Calculated properties

| Crystal | Space group | System | Method | Remark | Result |
|---|---|---|---|---|---|
| As4 Ge1 In2 Zn1 | #121 | at the lattice parameters of ZnIn2SnAs4 | SG4 | - | elastic tensor component C44 37.86 GPa; ν (Hill average) 0.247; polycrystalline longitudinal sound velocity 4.068 km/s; transverse wave speed cT in a polycrystalline solid 2.359 km/s; Debye temperature ΘD from the average sound velocity 261.3 K |
| Cl1 F6 Li1 | #148 | - | PET-MAD-S 1.6+D3(BJ) (machine-learned potential) | - | softest optical mode frequency at q = 0 (negative if unstable) -105.4 cm-1 |
| C13H11Br2N2Sb | Cm | - | DD-RSH-CAM | - | computed band gap 4.39 eV |
| Al3 Au2 Hf3 Ir1 | #189 | - | MS0 | - | DOS within ~0.2 eV of EF 0.460 states/eV per atom |
| Ba2CoB2O6 | R-3m | +2.4% biaxial strain in the (0001) plane | r²SCAN | doubtful | E_strain 12.54 meV/atom |
| Ni2 Si2 Sr1 | #139 | - | r²SCAN | - | formation energy from the elements -0.56 eV atom⁻¹ |
| N4 Nb1 Ru2 V1 | #156 | - | r²SCAN | - | DOS within ~0.2 eV of EF 0.570 states/eV per atom |
| Cs1 O3 Rb1 Sn2 | #166 | applied [1-100]–[0001] shear of +2.4% | r²SCAN-L | - | electron effective mass 0.33 m_e |